DFT results

Compound & Case & Functional & r$_{min}$(La–Sb), charge state q = 0 [angstrom] & Displacement of La from the lattice site in charge state 0 [angstrom] \\
\hline
InSb & La substituting for In (La$_{\mathrm{In}}$) & r2SCAN+rVV10 & 3.06 & 2.11 \\